Calculated properties

| Crystal | Symmetry | Method | Density of states within about 0.2 eV of the Fermi level [states/eV per atom] |
|---|---|---|---|
| InRu2Y3 | No. 123 | GGA-PBEsol | 0.534 |
| Al3Ir2Mg | No. 123 | WC | 0.300 |
| Tl2SbBi | I-42d | HSE | 0.101 |
| HfTi3Ga2N2 | P3m1 | r2SCAN+rVV10 | 0.373 |